DFT results

DFT-PBEsol predicts that LuCuSi (P63mc) has a lowest zone-center optical phonon frequency (negative if imaginary) of 108.5 cm^-1.

PET-OMat-S (machine-learned potential) gives rocksalt TaC ((110) biaxial strain, ε_∥ = -1.5%, ε_⊥ = 0) a lowest zone-center optical phonon frequency (negative if imaginary) of 539.0 cm^-1.

DFT-PBEsol predicts that AsGa2Al2N5 (R3m, no. 160) (constrained to the InGa2Al2N5 lattice) has a lowest zone-center optical phonon frequency (negative if imaginary) of -80.00 cm^-1.

optB88-vdW predicts that Pd3Ag (Pm-3m, no. 221) ((001)-plane biaxial strain: -2.25%) has a lowest zone-center optical phonon frequency (negative if imaginary) of 129.4 cm^-1.

PET-OMat-S (machine-learned potential) gives Zn7S3Te4 (Imm2, no. 44) (+3% [001]/[100] shear strain) a lowest zone-center optical phonon frequency (negative if imaginary) of 36.09 cm^-1.

DFT-PBEsol gives TiW3B4 (Pmm2, no. 25) a lowest zone-center optical phonon frequency (negative if imaginary) of 127.3 cm^-1, an electron-phonon interaction constant lambda of 0.472 and an electronic mean free path at T = 300 K of 7.250 nm.

SevenNet-l3i5 (machine-learned potential) gives Lu3AuO6 (P-1, no. 2) (constrained to the Lu3CuO6 lattice) a lowest zone-center optical phonon frequency (negative if imaginary) of 81.79 cm^-1.

optB88-vdW gives rocksalt InN (Fm-3m, no. 225) (-3% axial strain in the [110] direction) a lowest zone-center optical phonon frequency (negative if imaginary) of 205.2 cm^-1.

AM05 gives Mg3BN3 (P4/mmm) (started as P4/mmm) a lowest zone-center optical phonon frequency (negative if imaginary) of 145.7 cm^-1.

Stillinger-Weber (force field) predicts that Cd4Zn3S6Se (R3m, no. 160) (P = 2 GPa) has a lowest zone-center optical phonon frequency (negative if imaginary) of 37.75 cm^-1.

DFT-HSE06 gives Ga4AlPAs4 (R3m, no. 160) ((0001)-plane biaxial strain: -1.5%) a lowest zone-center optical phonon frequency (negative if imaginary) of 48.39 cm^-1.

rigid-ion Morse (force field) gives ZrSnO4 (Cmmm, no. 65) (P = 8 GPa) a lowest zone-center optical phonon frequency (negative if imaginary) of 128.5 cm^-1.